{"formula": "Si vacancy with 4 added H atoms near the HfO2/Si(001) interface", "case": "3.1 Å below the upper HfO2/Si(001) interface (interface 1), in the Si", "xc": "DFT-r2SCAN", "remark": "one site in one model; includes a wider rearrangement of the stack; its rebonding leaves an atom further out short of a bond; its depth differs with its charge; not checked against measurements", "binding energy (positive if bound) relative to 4 separate atoms of interstitial H 7.9 Å into the Si (Fermi level at the VBM of Si) [eV]": 6.07}